Calculated properties

Task: estimate the DFT (r2SCAN) result for CdPdAu6 in I4/mmm (remark: doubtful).
Answer: density of states within about 0.2 eV of the Fermi level 0.291 states/eV per atom

Q: What does DFT-LDA give for Sc2TiGaC in P4/mmm?
A: The density of states within about 0.2 eV of the Fermi level is 0.488 states/eV per atom.